When the homogeneous gas reaction in which SnH₃Cl and AlH₃ swap ligands to yield SnH₄ and AlH₂Cl is calculated with transition-state theory with Eckart tunneling on CCSD(T)//ωB97X-D3(BJ) (remark: not checked against measurements; overstated, as the saddle lies below the reactants; its basis overbinds saddles with such heavy atoms, so the barrier is probably too low), the log10 of the high-pressure-limit rate constant (cm³ molecule⁻¹ s⁻¹) at 100 °C is -9.4, the log10 of the high-pressure-limit rate constant (cm³ molecule⁻¹ s⁻¹) at 200 °C is -9.4, the log10 of the high-pressure-limit rate constant (cm³ molecule⁻¹ s⁻¹) at 300 °C is -9.7 and the log10 of the high-pressure-limit rate constant (cm³ molecule⁻¹ s⁻¹) at 400 °C is -10.0.
When the reaction of Si(CH₃)₃(OCH₃) with CH₃OH to form Si(CH₃)₂(OCH₃)₂ and CH₄ in the gas phase is calculated with transition-state theory with Eckart tunneling on PW6B95-D3(BJ)//ωB97X-D3(BJ) (remark: the same calculation in ωB97M-V missed its lab check on rates), the log10 of the high-pressure-limit rate constant (cm³ molecule⁻¹ s⁻¹) at 100 °C is -38.1, the log10 of the high-pressure-limit rate constant (cm³ molecule⁻¹ s⁻¹) at 200 °C is -33.2, the log10 of the high-pressure-limit rate constant (cm³ molecule⁻¹ s⁻¹) at 300 °C is -30.0 and the log10 of the high-pressure-limit rate constant (cm³ molecule⁻¹ s⁻¹) at 400 °C is -27.7.
When the homogeneous gas reaction in which SiHCl₂CH₃ and Al(CH₃)₃ swap ligands to yield SiCl₂(CH₃)₂ and AlH(CH₃)₂ is calculated with transition-state theory with Eckart tunneling on PW6B95-D3(BJ)//ωB97X-D3(BJ) (remark: not checked against measurements), the log10 of the high-pressure-limit rate constant (cm³ molecule⁻¹ s⁻¹) at 100 °C is -26.7, the log10 of the high-pressure-limit rate constant (cm³ molecule⁻¹ s⁻¹) at 200 °C is -24.4, the log10 of the high-pressure-limit rate constant (cm³ molecule⁻¹ s⁻¹) at 300 °C is -22.9 and the log10 of the high-pressure-limit rate constant (cm³ molecule⁻¹ s⁻¹) at 400 °C is -21.7.
We ran transition-state theory with Eckart tunneling on PBE0-D3(BJ)//ωB97X-D3(BJ) on the gas-phase ligand exchange WH2(O)F2 + BH3 → WH3(O)F + BH2F (remark: not checked against measurements; in ωB97M-V at 300 °C it's limited by collisions, so only an upper bound; overstated, as the saddle lies below the reactants) and found that its log10 of the high-pressure-limit rate constant (cm³ molecule⁻¹ s⁻¹) at 100 °C is -9.2, its log10 of the high-pressure-limit rate constant (cm³ molecule⁻¹ s⁻¹) at 200 °C is -9.2, its log10 of the high-pressure-limit rate constant (cm³ molecule⁻¹ s⁻¹) at 300 °C is -9.1 and its log10 of the high-pressure-limit rate constant (cm³ molecule⁻¹ s⁻¹) at 400 °C is -9.1.
When the gas-phase ligand exchange WOF4 + SiCl4 → WOClF3 + SiCl3F is calculated with transition-state theory with Eckart tunneling on ωB97M-V//ωB97X-D3(BJ) (remark: not checked against measurements; part of the path wasn't followed, so the barrier may be higher), the log10 of the high-pressure-limit rate constant (cm³ molecule⁻¹ s⁻¹) at 100 °C is -24.8, the log10 of the high-pressure-limit rate constant (cm³ molecule⁻¹ s⁻¹) at 200 °C is -22.7, the log10 of the high-pressure-limit rate constant (cm³ molecule⁻¹ s⁻¹) at 300 °C is -21.3 and the log10 of the high-pressure-limit rate constant (cm³ molecule⁻¹ s⁻¹) at 400 °C is -20.3.
When the gas-phase protolysis MoF6 + HBr → MoBrF5 + HF is calculated with transition-state theory with Eckart tunneling on PW6B95-D3(BJ)//ωB97X-D3(BJ) (remark: the same calculation in ωB97M-V missed its lab check on rates; part of the path wasn't followed, so the barrier may be higher), the log10 of the high-pressure-limit rate constant (cm³ molecule⁻¹ s⁻¹) at 100 °C is -25.5, the log10 of the high-pressure-limit rate constant (cm³ molecule⁻¹ s⁻¹) at 200 °C is -22.8, the log10 of the high-pressure-limit rate constant (cm³ molecule⁻¹ s⁻¹) at 300 °C is -21.0 and the log10 of the high-pressure-limit rate constant (cm³ molecule⁻¹ s⁻¹) at 400 °C is -19.7.
We ran transition-state theory with Eckart tunneling on r²SCAN-D4//ωB97X-D3(BJ) on gas-phase protolytic ligand exchange between Al(CH₃)₂Cl and (CH₃)₃CNH₂ forming Al((CH₃)₃CNH)(CH₃)Cl and CH₄ (remark: the same calculation in ωB97M-V missed its lab check on rates) and found that its log10 of the high-pressure-limit rate constant (cm³ molecule⁻¹ s⁻¹) at 100 °C is -15.0, its log10 of the high-pressure-limit rate constant (cm³ molecule⁻¹ s⁻¹) at 200 °C is -15.1, its log10 of the high-pressure-limit rate constant (cm³ molecule⁻¹ s⁻¹) at 300 °C is -15.2 and its log10 of the high-pressure-limit rate constant (cm³ molecule⁻¹ s⁻¹) at 400 °C is -15.2.
We ran transition-state theory with Eckart tunneling on ωB97M-V//ωB97X-D3(BJ) on the gas-phase insertion SiH2Cl2 + GeH2 → GeH3SiHCl2 (remark: this method missed its lab check on rates; a lower saddle may exist; overstated, as the saddle lies below the reactants; may be far slower at low pressure) and found that its log10 of the high-pressure-limit rate constant (cm³ molecule⁻¹ s⁻¹) at 100 °C is -12.8, its log10 of the high-pressure-limit rate constant (cm³ molecule⁻¹ s⁻¹) at 200 °C is -12.9, its log10 of the high-pressure-limit rate constant (cm³ molecule⁻¹ s⁻¹) at 300 °C is -13.0 and its log10 of the high-pressure-limit rate constant (cm³ molecule⁻¹ s⁻¹) at 400 °C is -13.0.
When the gas-phase ligand exchange Pt(MeCp)(CH3)3 + AlH3 → PtH(MeCp)(CH3)2 + AlH2(CH3) is calculated with transition-state theory with Eckart tunneling on PBE0-D3(BJ)//ωB97X-D3(BJ) (remark: not checked against measurements), the log10 of the high-pressure-limit rate constant (cm³ molecule⁻¹ s⁻¹) at 200 °C is -17.3.
We ran transition-state theory with Eckart tunneling on ωB97M-V//ωB97X-D3(BJ) on the formation of GeH₂BrSiBr₃ from SiBr₄ and GeH₂ via gas-phase insertion (remark: this method missed its lab check on rates; overstated, as the saddle lies below the reactants; may be far slower at low pressure) and found that its log10 of the high-pressure-limit rate constant (cm³ molecule⁻¹ s⁻¹) at 100 °C is -14.4, its log10 of the high-pressure-limit rate constant (cm³ molecule⁻¹ s⁻¹) at 200 °C is -14.3, its log10 of the high-pressure-limit rate constant (cm³ molecule⁻¹ s⁻¹) at 300 °C is -14.1 and its log10 of the high-pressure-limit rate constant (cm³ molecule⁻¹ s⁻¹) at 400 °C is -14.0.
We ran transition-state theory with Eckart tunneling on PW6B95-D3(BJ)//ωB97X-D3(BJ) on the reaction of WO(OH)₂F₂ with H₂O to form WO(OH)₃F and HF in the gas phase (remark: the same calculation in ωB97M-V missed its lab check on rates) and found that its log10 of the high-pressure-limit rate constant (cm³ molecule⁻¹ s⁻¹) at 100 °C is -15.4, its log10 of the high-pressure-limit rate constant (cm³ molecule⁻¹ s⁻¹) at 200 °C is -15.2, its log10 of the high-pressure-limit rate constant (cm³ molecule⁻¹ s⁻¹) at 300 °C is -15.0 and its log10 of the high-pressure-limit rate constant (cm³ molecule⁻¹ s⁻¹) at 400 °C is -14.9.
We ran transition-state theory with Eckart tunneling on PW6B95-D3(BJ)//ωB97X-D3(BJ) on the gas-phase ligand exchange TiCpCl3 + Al(CH3)3 → Ti(CH3)Cl3 + Al(CH3)2Cp (remark: not checked against measurements; a lower saddle may exist) and found that its log10 of the high-pressure-limit rate constant (cm³ molecule⁻¹ s⁻¹) at 100 °C is -36.6, its log10 of the high-pressure-limit rate constant (cm³ molecule⁻¹ s⁻¹) at 200 °C is -32.4, its log10 of the high-pressure-limit rate constant (cm³ molecule⁻¹ s⁻¹) at 300 °C is -29.6 and its log10 of the high-pressure-limit rate constant (cm³ molecule⁻¹ s⁻¹) at 400 °C is -27.6.
We ran transition-state theory with Eckart tunneling on ωB97M-V//ωB97X-D3(BJ) on the gas-phase protolysis MnCp2 + CH3CH2OH → Mn(CH3CH2O)Cp + CpH (remark: this method missed its lab check on rates; a ground state's spin is unsure) and found that its log10 of the high-pressure-limit rate constant (cm³ molecule⁻¹ s⁻¹) at 100 °C is -19.1, its log10 of the high-pressure-limit rate constant (cm³ molecule⁻¹ s⁻¹) at 200 °C is -18.2, its log10 of the high-pressure-limit rate constant (cm³ molecule⁻¹ s⁻¹) at 300 °C is -17.6 and its log10 of the high-pressure-limit rate constant (cm³ molecule⁻¹ s⁻¹) at 400 °C is -17.1.
We ran transition-state theory with Eckart tunneling on r²SCAN-D4//ωB97X-D3(BJ) on the reaction of Ta(CH₃)₃ClF with HF to form Ta(CH₃)₃F₂ and HCl in the gas phase (remark: the same calculation in ωB97M-V missed its lab check on rates) and found that its log10 of the high-pressure-limit rate constant (cm³ molecule⁻¹ s⁻¹) at 100 °C is -15.0, its log10 of the high-pressure-limit rate constant (cm³ molecule⁻¹ s⁻¹) at 200 °C is -14.7, its log10 of the high-pressure-limit rate constant (cm³ molecule⁻¹ s⁻¹) at 300 °C is -14.4 and its log10 of the high-pressure-limit rate constant (cm³ molecule⁻¹ s⁻¹) at 400 °C is -14.2.
When the reaction of NbF₄I with HI to form NbF₃I₂ and HF in the gas phase is calculated with transition-state theory with Eckart tunneling on PW6B95-D3(BJ)//ωB97X-D3(BJ) (remark: the same calculation in ωB97M-V missed its lab check on rates), the log10 of the high-pressure-limit rate constant (cm³ molecule⁻¹ s⁻¹) at 100 °C is -19.4, the log10 of the high-pressure-limit rate constant (cm³ molecule⁻¹ s⁻¹) at 200 °C is -18.2, the log10 of the high-pressure-limit rate constant (cm³ molecule⁻¹ s⁻¹) at 300 °C is -17.4 and the log10 of the high-pressure-limit rate constant (cm³ molecule⁻¹ s⁻¹) at 400 °C is -16.8.
When the gas-phase silylation MnCp2 + SiH4 → Mn(SiH3)Cp + CpH is calculated with transition-state theory with Eckart tunneling on r²SCAN-D4//ωB97X-D3(BJ) (remark: not checked against measurements; a ground state's spin is unsure), the log10 of the high-pressure-limit rate constant (cm³ molecule⁻¹ s⁻¹) at 100 °C is -27.5, the log10 of the high-pressure-limit rate constant (cm³ molecule⁻¹ s⁻¹) at 200 °C is -24.3, the log10 of the high-pressure-limit rate constant (cm³ molecule⁻¹ s⁻¹) at 300 °C is -22.1 and the log10 of the high-pressure-limit rate constant (cm³ molecule⁻¹ s⁻¹) at 400 °C is -20.6.
We ran transition-state theory with Eckart tunneling on PBE0-D3(BJ)//ωB97X-D3(BJ) on the gas-phase protolysis SiH3N(CH3)2 + CH3SH → SiH2(N(CH3)2)(SCH3) + H2 (remark: the same calculation in ωB97M-V missed its lab check on rates) and found that its log10 of the high-pressure-limit rate constant (cm³ molecule⁻¹ s⁻¹) at 100 °C is -33.9, its log10 of the high-pressure-limit rate constant (cm³ molecule⁻¹ s⁻¹) at 200 °C is -29.9, its log10 of the high-pressure-limit rate constant (cm³ molecule⁻¹ s⁻¹) at 300 °C is -27.2 and its log10 of the high-pressure-limit rate constant (cm³ molecule⁻¹ s⁻¹) at 400 °C is -25.3.
When the gas-phase silylation HfI4 + Si2Cl6 → Hf(SiCl3)I3 + SiCl3I is calculated with transition-state theory with Eckart tunneling on PW6B95-D3(BJ)//ωB97X-D3(BJ) (remark: not checked against measurements), the log10 of the high-pressure-limit rate constant (cm³ molecule⁻¹ s⁻¹) at 100 °C is -37.1, the log10 of the high-pressure-limit rate constant (cm³ molecule⁻¹ s⁻¹) at 200 °C is -32.6, the log10 of the high-pressure-limit rate constant (cm³ molecule⁻¹ s⁻¹) at 300 °C is -29.6 and the log10 of the high-pressure-limit rate constant (cm³ molecule⁻¹ s⁻¹) at 400 °C is -27.5.
We ran transition-state theory with Eckart tunneling on ωB97M-V//ωB97X-D3(BJ) on the reaction of RhH(PF₃)₄ with HCl to form RhCl(PF₃)₄ and H₂ in the gas phase (remark: this method missed its lab check on rates) and found that its log10 of the high-pressure-limit rate constant (cm³ molecule⁻¹ s⁻¹) at 100 °C is -34.7, its log10 of the high-pressure-limit rate constant (cm³ molecule⁻¹ s⁻¹) at 200 °C is -30.2, its log10 of the high-pressure-limit rate constant (cm³ molecule⁻¹ s⁻¹) at 300 °C is -27.2 and its log10 of the high-pressure-limit rate constant (cm³ molecule⁻¹ s⁻¹) at 400 °C is -25.1.
We ran transition-state theory with Eckart tunneling on PBE0-D3(BJ)//ωB97X-D3(BJ) on the gas-phase protolysis ZrCl4 + PH3 → Zr(PH2)Cl3 + HCl (remark: the same calculation in ωB97M-V missed its lab check on rates) and found that its log10 of the high-pressure-limit rate constant (cm³ molecule⁻¹ s⁻¹) at 100 °C is -30.8, its log10 of the high-pressure-limit rate constant (cm³ molecule⁻¹ s⁻¹) at 200 °C is -26.9, its log10 of the high-pressure-limit rate constant (cm³ molecule⁻¹ s⁻¹) at 300 °C is -24.3 and its log10 of the high-pressure-limit rate constant (cm³ molecule⁻¹ s⁻¹) at 400 °C is -22.4.
We ran transition-state theory with Eckart tunneling on ωB97M-V//ωB97X-D3(BJ) on the homogeneous gas reaction in which AlF₃ and SiH(CH₃)₃ swap ligands to yield AlHF₂ and SiF(CH₃)₃ (remark: not checked against measurements) and found that its log10 of the high-pressure-limit rate constant (cm³ molecule⁻¹ s⁻¹) at 100 °C is -15.6, its log10 of the high-pressure-limit rate constant (cm³ molecule⁻¹ s⁻¹) at 200 °C is -15.3, its log10 of the high-pressure-limit rate constant (cm³ molecule⁻¹ s⁻¹) at 300 °C is -15.1 and its log10 of the high-pressure-limit rate constant (cm³ molecule⁻¹ s⁻¹) at 400 °C is -15.0.
We ran transition-state theory with Eckart tunneling on CCSD(T)//ωB97X-D3(BJ) on the reaction of BBr(NH₂)₂ with NH₃ to form B(NH₂)₃ and HBr in the gas phase (remark: the same calculation in ωB97M-V missed its lab check on rates; its basis overbinds saddles with such heavy atoms, so the barrier is probably too low) and found that its log10 of the high-pressure-limit rate constant (cm³ molecule⁻¹ s⁻¹) at 100 °C is -17.3, its log10 of the high-pressure-limit rate constant (cm³ molecule⁻¹ s⁻¹) at 200 °C is -16.5, its log10 of the high-pressure-limit rate constant (cm³ molecule⁻¹ s⁻¹) at 300 °C is -15.9 and its log10 of the high-pressure-limit rate constant (cm³ molecule⁻¹ s⁻¹) at 400 °C is -15.5.
We ran transition-state theory with Eckart tunneling on r²SCAN-D4//ωB97X-D3(BJ) on the gas-phase oxidative addition MoCp2 + CH3OH → MoH(CH3O)Cp2 (remark: the same calculation in ωB97M-V missed its lab check on rates; needs a change of spin, so may be far slower; another path, which needs no crossing of spins, may set the rate; may be far slower at low pressure) and found that its singlet-channel log₁₀[k∞(200 °C)/(cm³ molecule⁻¹ s⁻¹)] is -18.1.
When the gas-phase protolysis Rh(EtCp)(CO)2 + HCOOH → Rh(HCOO)(CO)₂ + EtCpH (EtCpH: 1-ethylcyclopentadiene) is calculated with transition-state theory with Eckart tunneling on PBE0-D3(BJ)//ωB97X-D3(BJ) (remark: the same calculation in ωB97M-V missed its lab check on rates; part of the path wasn't followed, so the barrier may be higher), the log10 of the high-pressure-limit rate constant (cm³ molecule⁻¹ s⁻¹) at 100 °C is -26.7, the log10 of the high-pressure-limit rate constant (cm³ molecule⁻¹ s⁻¹) at 200 °C is -24.3, the log10 of the high-pressure-limit rate constant (cm³ molecule⁻¹ s⁻¹) at 300 °C is -22.7 and the log10 of the high-pressure-limit rate constant (cm³ molecule⁻¹ s⁻¹) at 400 °C is -21.5.